Computed values

When Sn$_2$FeBa$_3$O$_9$ (#164) (uniaxial strain ε = +0.8% along [11$\bar{2}$0]) is calculated with PET-OMat-S (machine-learned potential), the V/N is 14.4 Å3/atom.

We ran SevenNet-l3i5+D3(BJ) (machine-learned potential) on cubic perovskite barium metasilicate and found that its V/N is 11.1 Å3/atom.

When Zr2NiSi3 (Fmmm) is calculated with r2SCAN, the V/N is 15.8 Å3/atom.

We ran LDA on Mn2Ge (P63/mmc) (remark: doubtful) and found that its V/N is 11.6 Å3/atom.

We ran r2SCAN on Ni$_9$Mn$_2$Hf (#123) and found that its V/N is 11.7 Å3/atom.

We ran r2SCAN on Au$_2$KP (#122) ((001)-plane biaxial strain: -0.75%) and found that its V/N is 30.3 Å3/atom.

We ran PBEsol on Cd4Zn2S3Se3 (C2/m) and found that its V/N is 19.8 Å3/atom.

When Zn$_4$Pt$_5$Co (#123) is calculated with MACE-MPA-0 (machine-learned potential), the V/N is 14.3 Å3/atom.